First-principles data

Si8C7Ge in F-43m, neutral C interstitial, 64-atom cell, from the pure elements / DFT (r2SCAN) / formation energy 4.0 eV